{"formula": "tetragonal Mo₅Ti₂₅N₂₉", "sg": "P4/m", "xc": "DFT-r2SCAN", "volume [Å3/atom]": 9.7}